Simulation summary

VBeH (Cmcm, orthorhombic); DFT-r2SCAN; mean atoms-in-molecules (AIM) basin volume for V: 10.6 Å3; mean atoms-in-molecules (AIM) basin volume for Be: 4.6 Å3; mean atoms-in-molecules (AIM) basin volume for H: 4.4 Å3
RhTi2Se6 (C2/m, monoclinic); r2SCAN+rVV10; elastic tensor component C44: 23.0 GPa; elastic tensor component C55: 28.3 GPa; elastic tensor component C66: 17.8 GPa; elastic tensor component C15: 9.9 GPa; elastic tensor component C25: 4.5 GPa; elastic tensor component C35: 23.7 GPa
NaPtPb2 (Cmcm, orthorhombic); DFT-r2SCAN; optical absorption per unit volume of a small spherical particle in water between 400 and 700 nm: 20 μm²/μm³; optical absorption per unit volume of a small spherical particle in water between 700 and 1350 nm: 6.1 μm²/μm³
KCuHfSe2S (Cmcm, orthorhombic); DFT-r2SCAN; mh* (∥ a): 0.25 m_0; hole mass parallel to the c-axis: 0.91 m_0; hole effective mass along b: 6.3 m_0
K2P2O5F2 (C2/c, monoclinic); DFT-r2SCAN; VB1–VB2 splitting: 0.00 eV
NH4VBP2O8(OH) (P2_1/c, monoclinic); r2SCAN+U; average net Bader charge per N atom: -1.17 e; average net Bader charge per H atom: 0.53 e; average net Bader charge per V atom: 2.06 e; average net Bader charge per B atom: 2.45 e; average net Bader charge per P atom: 3.89 e; average net Bader charge per O atom: -1.53 e
Sr2Pd4Ga3Sb (P-4m2, tetragonal), Sb-121 Moessbauer spectrometry; DFT-r2SCAN; isomeric shift of Sb referred to InSb: 0.76 mm/s; quadrupole coupling eQV_zz at the Sb site: 6.63 mm/s; principal EFG component Vzz at the Sb site: -15.1 ×10²¹ V/m²; η of the EFG at Sb: 0.00
BaIn11Ga (C2/m); DFT-r2SCAN; average net Bader charge per Ba atom: 1.26 e; average net Bader charge per In atom: -0.09 e; average net Bader charge per Ga atom: -0.24 e
La2NiGeO6 (P21/c); r2SCAN+U; ΔHf: -2.83 eV per atom
C22H13ClN2 (P-1, triclinic); r2SCAN+rVV10; VB1–VB2 splitting: 0.21 eV
ZrTaCo (Fmmm, orthorhombic); DFT-r2SCAN; V/N: 16.5 Å^3/atom
Tl2Cu2MnBr6 (C2/m); DFT-HSE06; computed band-gap energy: 3.23 eV